Crystal & Space group & System & Functional & Remark & Defect formation energy [eV] \\
\hline
AlPt2ScCa & #119 & neutral Al_Ca center, 25-atom supercell, referenced to the pure elements & SOGGA & doubtful: it includes the strain energy of another functional's geometry & 1.64 \\
Nb3Bi4LiO14 & #15 & neutral V_Bi center (7-fold site), 44-atom supercell, referenced to the pure elements & WC & doubtful: it includes the strain energy of another functional's geometry & 5.78 \\
Ca3SbBr3 & Pm-3m & neutral Ca vacancy, 28-atom cell, from the pure elements & r2SCAN & - & 4.91 \\
In12AgMg3 & #123 & neutral N_i center, 32-atom supercell, referenced to the pure elements & r2SCAN & - & 0.56 \\
NbAuS3 & #63 & neutral H_i center, 30-atom supercell, referenced to the pure elements & OFR2 & doubtful: it includes the strain energy of another functional's geometry & 0.66 \\
Al3Cu3Pt4 & #1 & neutral V_Pt center (next to 3 Al, 5 Cu and 3 Pt), 30-atom supercell, referenced to the pure elements & HSE06 & doubtful: it includes the strain energy of another functional's geometry & 1.72 \\
Al3Ga4As7 & #146 & neutral V_Ga center (site 1 of 2), 56-atom supercell, referenced to the pure elements & r2SCAN & doubtful & 4.07 \\
InHg2RbTe4 & #23 & neutral Te_Hg center, 32-atom supercell, referenced to the pure elements & MACE-MPA-0 (machine-learned potential) & - & 0.70 \\
K2CrOF5 & C2/c & neutral K vacancy, 36-atom cell, from the pure elements & PBEsol & - & 4.72 \\
WTa2Zr2C5 & #12 & neutral H_i center, 30-atom supercell, referenced to the pure elements & r²SCAN-L & doubtful: it includes the strain energy of another functional's geometry & 1.82 \\
GaHf2C & #160 & neutral V_Hf center (site 2 of 2), 28-atom supercell, referenced to the pure elements & WC & doubtful: it includes the strain energy of another functional's geometry & 5.36 \\
Hg2Cd4S5Te & #21 & neutral V_S center (site 1 of 3), 24-atom supercell, referenced to the pure elements & LDA & doubtful: it includes the strain energy of another functional's geometry & 2.36 \\